Compound	Space group	Theory	Remark	Result
tetragonal CaMg3Rh4N4	I4/mmm	HSEsol	-	calculated energy gap 0.00 eV
tetragonal ordered Hg0.25Zn0.75O	P-4m2	r2SCAN meta-GGA	without LO-TO splitting	maximum zone-center phonon frequency (no LO-TO splitting) 528 1/cm